Simulation summary

WMo2Co2 [I4mm] by hybrid DFT (HSE06) → calculated energy band gap 0.0 eV
LiInSSe [I2_12_12_1] by DFT (LDA) → calculated energy band gap 1.7 eV